Simulation summary

Within HSEsol, monoclinic MgCd3TeS3 (Cm) is found to have a polycrystalline longitudinal sound velocity of 4.172 km/s, a transverse sound velocity vt of the polycrystalline aggregate of 1.952 km/s and an elastic Debye temperature θD of 220.5 K.